{"formula": "amorphous WO₃ with 4.1 OH/nm² (model of the native oxide on W)", "case": "bis(dimethylamino)dimethylsilane adsorbed, 1.46 nm² cell", "xc": "HSE06-D3(BJ)//r2SCAN+rVV10", "remark": "not checked against measurements; one patch of a glass that a learned potential made", "energy of molecular adsorption, with negative values meaning bound [eV]": -0.99}